| crystal | space group | case | method | remark | vacancy trapping energy of interstitial nitrogen neglecting zero-point energy (positive when trapping is favorable) [eV] | N–vacancy binding energy (relative to interstitial N, positive for attraction, with r2SCAN ZPE correction) [eV] |
|---|---|---|---|---|---|---|
| Al2Pt | #225 | N at a vacancy trap on the Al sublattice, 4-fold Al-coordinated N, one Pt atom transferred from the Pt to the Al sublattice | RPBE on rescaled r2SCAN geometries | not checked against measurements; the lowest interstitial has a host atom off its site, which may take a high barrier to reach; in the undisturbed crystal it would dissolve less, bind to vacancies much more strongly and perhaps move faster; a site further from the vacancy may bind it more | 0.16 | 0.16 |